DFT results

| Crystal | Space group | Functional | Result |
|---|---|---|---|
| Ni(BrO4)2·6H2O | P-3 | r²SCAN+rVV10 | net magnetic moment 0.07 μB per atom |
| LiCmCl₄ | No. 88 | r²SCAN shifted to the HSE06 gap | onset of direct absorption at 1 per μm 5.93 eV; computed onset above band gap 0.16 eV; onset of direct absorption at 10 per μm 6.04 eV; direct absorption at 589 nm 0.00 per μm; efficiency of an ideal solar cell 0.5 μm thick by direct absorption 0.0 % |
| aluminum chromium oxide AlCr₃O₆ | No. 164 | DFT-HSE06 | sizes of the largest moments within atomic spheres (Cr) 2.45 μB |
| Sc₄ZnGeC₂ | No. 187 | DFT-r2SCAN | formation energy -0.60 eV per atom |
| C₂₂H₁₄N₄O₄ | No. 2 | r²SCAN + SOC | valence spin splitting 0.00 meV; valence spin splitting coefficient α 0.00 eV Å; conduction spin splitting 0.00 meV; conduction spin splitting coefficient α 0.00 eV Å |
| Ca₄DyO(BO₃)₃ | No. 8 | DFT-r2SCAN | mean Bader basin volume (Ca) 11.8 Å³; mean Bader basin volume (Dy) 13.8 Å³; mean Bader basin volume (B) 1.6 Å³; mean Bader basin volume (O) 15.7 Å³ |
| thallium hafnium oxide Tl₂HfO₃ | No. 11 | r²SCAN+rVV10 | volume 17.6 Å³ per atom |
| francium titanium vanadium fluoride FrTiVF₆ | No. 74 | r²SCAN+U shifted to the HSE06 gap | refractive index at 589 nm (along a) 1.81; refractive index at 589 nm (along b) 1.76; refractive index at 589 nm (along c) 1.96 |
| C₆H₁₄ClEuN₁₀O₇ | No. 2 | r²SCAN+rVV10 shifted to the HSE06 gap | refractive index at 589 nm (at 40° from c) 1.75; refractive index at 589 nm (at 50° from c) 2.01; refractive index at 589 nm (at 37° from b) 2.19 |
| rubidium thallium actinium fluoride Rb₂TlAcF₈ | No. 10 | DFT-r2SCAN | distance to the next valence band 0.00 eV |
| C₃₀H₂₈N₄ | No. 2 | r²SCAN+rVV10 | hole mass (at 18° from [1−11]) 3.4 m_e; hole mass (at 13° from a) 5.6 m_e; hole mass (at 28° from [011]) 14 m_e |
| Y3C2Bi | P63/mmc | DFT-r2SCAN | electrons per atom (filled shells, Y 4d) 1.9; electrons per atom (filled shells, C 2p) 3.4; band centre from the Fermi level (filled shells, C 2p) -0.82 eV; electrons per atom (filled shells, Bi 6s) 1.8; band centre from the Fermi level (filled shells, Bi 6s) -10.63 eV; electrons per atom (filled shells, Bi 6p) 3.4 |